First-principles data

crystal; case; theory; remark; distance the Y atom is displaced outwards [Å]; number of bonds still linking the Y atom to the surface
clean bixbyite Y2O3(111); "top Y atom (originally bonded to 5 O) carrying 3 Cl and 1 TMEDA (the surface has 3 H on its O atoms; TMEDA = tetramethylethylenediamine), 1.94 nm² cell"; r2SCAN+rVV10; a state may be metastable; 1.06; 3